r2SCAN+rVV10 predicts that a loss peak (mostly the O-H stretch of hydrogen-bonded OH bonded to two Hf) in the infrared difference spectrum (after less before, reacting groups only, field normal to the surface, 20 cm-1 line width) of the step O-H* + MoO2Cl2 → O-MoO2Cl* + HCl on hydroxylated (-111) surface of monoclinic HfO2 with 2.3 terminal OH/nm² and 2.3 bridging OH/nm² (1.3 nm² cell) (remark: not checked against measurements; the product may have lower forms) has a decrease in IR intensity per cell (single-line equivalent, matched by peak height) of 75 km/mol.

r2SCAN+rVV10 gives a loss peak (mostly the O-H stretch of OH bonded to Si) in the infrared difference spectrum (after less before, reacting groups only, field normal to the surface, 20 cm-1 line width) of the step O-H* + Si(nPr)(OMe)3 → O-Si(nPr)(OMe)2* + MeOH on a-SiO2 surface at a coverage of 4.1 OH/nm² (1.5 nm² cell) (remark: not checked against measurements; one small patch, and a learned potential made the glass; the product may have lower forms) a decrease in IR intensity per cell (single-line equivalent, matched by peak height) of 60 km/mol.